Compound	Space group	Functional	Incompressibility [GPa]
HfTe2	Pa-3	r²SCAN+D3(BJ)	73